Calculated properties

Compound & Space group & Functional & Result \\
\hline
monoclinic Ca2CrAsO6 & P2_1/m, #11 & r²SCAN+U & nearest-neighbour As–O distance 1.81 Å; nearest-neighbour Cr–O distance 1.92 Å; nearest-neighbour Ca–O distance 2.31 Å \\
tetragonal YNiRuGa2 & I-4m2, #119 & r2SCAN & nearest-neighbour Ni–Ga distance 2.40 Å; nearest-neighbour Ru–Ga distance 2.40 Å; nearest-neighbour Y–Ga distance 3.18 Å \\
monoclinic K2AgPbF6 & P2_1/c, #14 & r2SCAN & nearest-neighbour Ag–F distance 2.29 Å; nearest-neighbour Pb–F distance 2.30 Å; nearest-neighbour K–F distance 2.67 Å \\
rhombohedral Sc4MgPdGa2 & R-3m, #166 & r2SCAN & nearest-neighbour Sc–Pd distance 2.73 Å; nearest-neighbour Sc–Ga distance 2.83 Å; nearest-neighbour Sc–Mg distance 3.00 Å \\